Simulation summary

Q: What does PBEsol give for MgAg2Zn (P4/mmm) (remark: doubtful)?
A: The mean magnitude of the group velocity on the Fermi surface is 12.47 10⁵ m/s.

Task: estimate the r2SCAN result for NbCoPtAl (F4̄3m, cubic).
Answer: E_form -0.56 eV per atom